SnHf2Se3Te3 (P3m1) by r2SCAN+rVV10 (remark: doubtful: the average over energy may be far from the value at the Fermi level itself, and can even change the other way) → density of states N(E) averaged over approximately EF ± 0.2 eV 0.173 states/eV per atom
NiPtIr2Si4 (Amm2) by PET-OMat-S (machine-learned potential) → volume per atom 13.5 Å³/atom
Al3GaSbAs3 (P3m1), +1.2% biaxial strain in the (0001) plane by DFT (PBEsol) → theoretical Eg 0.00 eV
WYF6 (Fm-3m), +0.5% biaxial strain in the (001) plane by r2SCAN meta-GGA → calculated density 4.245 g cm⁻³, nearest-neighbor distance averaged over all atoms 2.063 Å, shortest bond length from Y to its first coordination sphere 2.172 Å, longest Y bond length in the first coordination shell 2.185 Å, (001) out-of-plane strain -0.087 %
AuAgGeO2 (C2/c) by WC → harmonic average of the effective mass of holes over crystal directions 0.486 m_e
ScTi2CrO6 (R3) by MS0 (remark: doubtful) → maximum local spin moment 2.728 μB
corundum-type In2O3 (R-3c), -1.5% uniaxial strain along [1-100] by HSE06 hybrid DFT → lattice constant a 5.447 Å, cell parameter along the c axis 14.66 Å, calculated density 7.269 g cm⁻³, nearest-neighbor distance averaged over all atoms 2.120 Å, shortest bond length from In to its first coordination sphere 2.120 Å, longest In bond length in the first coordination shell 2.264 Å [expt.: unstrained In2O3 (hexagonal, R-3c): density 7.311 g/cm³; unstrained In2O3 (rhombohedral, R-3c): a = 5.478, c = 14.51 Å]
L12 trinickel aluminide by HSE06 hybrid DFT → net spin moment 0.31 μ_B/atom [expt.: saturation moment per atom 0.0563 μB (magnetization measurement)]